Computed values

HSE06 predicts that AgAuAl2STe3 (space group P1) (remark: doubtful: it includes the strain energy of another functional's geometry) has an energy of mixing from Ag2Al2STe3 and Au2Al2STe3 in the P1 structure of -0.486 meV/atom.